DFT results

MnRu5Al4 (space group #123), neutral Mn-on-Al antisite (site 2 of 2), 40-atom cell
functional: PBEsol
remark: doubtful
total magnetic moment per cell: 11.04 Bohr magnetons

3R beta-CuCNS (space group #160), Cu-site Mo, 1 in 8
functional: PBEsol
total magnetic moment per cell: 1 Bohr magnetons
largest atomic spin magnetic moment: 0.340 Bohr magnetons

LiAgGa2S4 (space group I-42m), Sn substituting for Ga, 1 in 8
functional: MVS
remark: doubtful
total magnetic moment per cell: 0.099 Bohr magnetons
largest atomic spin magnetic moment: 0.018 Bohr magnetons

Cs2K2HgAs2 (space group #166), neutral Hg-on-As antisite, 28-atom cell
functional: PBEsol
total magnetic moment per cell: 1 Bohr magnetons
largest atomic spin magnetic moment: 0.063 Bohr magnetons

pyrite-type SnO2 (space group Pa-3), Mo substituting for Sn, 25% Mo
functional: AM05
total magnetic moment per cell: 0.000 Bohr magnetons
largest atomic spin magnetic moment: 0.000 Bohr magnetons

Cd4Hg2Se3Te3 (space group #156), Hg-site Au (next to 1 Se and 3 Te), 1 in 6
functional: OFR2
remark: doubtful: the moment doesn't fit the electron count, so bands are partly filled on this k-mesh
total magnetic moment per cell: 0.556 Bohr magnetons
largest atomic spin magnetic moment: 0.075 Bohr magnetons

SrSiO3 (strontium metasilicate) (space group #221), Sr-site Rh, 1 in 8
functional: rev-vdW-DF2
total magnetic moment per cell: 3.001 Bohr magnetons
largest atomic spin magnetic moment: 2.300 Bohr magnetons

La4Ti3O12 (space group R-3), Bi substituting for Ti (site 2 of 2), 1 in 6
functional: r2SCAN
total magnetic moment per cell: 1 Bohr magnetons
largest atomic spin magnetic moment: 0.182 Bohr magnetons

Hf3GeO8 (space group #121), Hf-site Lu (8-fold site), 1 in 12
functional: r2SCAN
total magnetic moment per cell: 0.915 Bohr magnetons
largest atomic spin magnetic moment: 0.075 Bohr magnetons

CrIr7 (space group Fm-3m), Pt substituting for Ir (next to 12 Ir), 1 in 28
functional: PBEsol
remark: doubtful
total magnetic moment per cell: 5.213 Bohr magnetons

ZnSiO3 (zinc metasilicate) (space group #72), Si-site Ni, 1 in 8
functional: mTASK
total magnetic moment per cell: 4 Bohr magnetons
largest atomic spin magnetic moment: 2.201 Bohr magnetons

LiMnAs (space group #129), neutral As monovacancy, 24-atom cell
functional: PBEsol
remark: doubtful: a missing or small moment may come from starting with too little spin, or none
total magnetic moment per cell: 0.001 Bohr magnetons

BaAgSF (space group P4/nmm), As substituting for S, 1 in 8
functional: r2SCAN
remark: doubtful
total magnetic moment per cell: 0.333 Bohr magnetons
largest atomic spin magnetic moment: 0.099 Bohr magnetons

cinnabar-type mercury monoxide, Hg-site Co, 8.33% Co
functional: vdW-DF-C09
remark: doubtful: the moment doesn't fit the electron count, so bands are partly filled on this k-mesh
total magnetic moment per cell: 3.484 Bohr magnetons
largest atomic spin magnetic moment: 2.598 Bohr magnetons

ErAgW2O8 (space group #12), neutral O monovacancy (site 1 of 5), 24-atom cell
functional: r2SCAN
total magnetic moment per cell: 6 Bohr magnetons
largest atomic spin magnetic moment: 2.918 Bohr magnetons

Ag4SSe (space group P4mm), Co substituting for Ag, 1 in 16
functional: PBEsol
total magnetic moment per cell: 2 Bohr magnetons
largest atomic spin magnetic moment: 1.659 Bohr magnetons

V4PdS8 (space group #119), neutral S monovacancy (4-fold site), 26-atom cell
functional: HISS
total magnetic moment per cell: 10 Bohr magnetons
largest atomic spin magnetic moment: 1.773 Bohr magnetons

Cu2CdSiS4 (space group #31), Cd-site Nb, 1 in 4
functional: PBEsol
total magnetic moment per cell: 1 Bohr magnetons
largest atomic spin magnetic moment: 0.568 Bohr magnetons

orthorhombic cadmium diphosphide, Cd-site Li, 1 in 8
functional: r2SCAN
remark: doubtful
total magnetic moment per cell: 0.060 Bohr magnetons
largest atomic spin magnetic moment: 0.008 Bohr magnetons

MgZnSSe (space group #6), Zn-site Ga (next to 1 S and 3 Se), 12.5% Ga
functional: PBEsol
total magnetic moment per cell: 0.925 Bohr magnetons
largest atomic spin magnetic moment: 0.229 Bohr magnetons

Ga2Al3As5 (space group #8), neutral As monovacancy (site 3 of 5), 30-atom cell
functional: r2SCAN+rVV10
total magnetic moment per cell: 1 Bohr magnetons
largest atomic spin magnetic moment: 0.130 Bohr magnetons

MnO (manganous oxide) (space group #166), neutral O monovacancy, under -3.6% of biaxial strain in the (0001) plane, 28-atom cell
functional: AM05+U
total magnetic moment per cell: 0.000 Bohr magnetons
largest atomic spin magnetic moment: 4.590 Bohr magnetons

KTe (dipotassium ditelluride) (space group #194), Te-site Sb, 1 in 16
functional: HLE16
total magnetic moment per cell: 1 Bohr magnetons
largest atomic spin magnetic moment: 0.363 Bohr magnetons

In3Al4P6As (space group #8), neutral In monovacancy (site 2 of 3), 42-atom cell
functional: PBEsol
remark: doubtful
total magnetic moment per cell: 0.309 Bohr magnetons
largest atomic spin magnetic moment: 0.083 Bohr magnetons